formula & symmetry & functional & remark & highest zone-centre vibration of the computed cell [cm⁻¹] \\
\hline
In2SiSTe2 & Fmm2 & PET-OMAD-S (machine-learned potential) & doubtful & 363.7 \\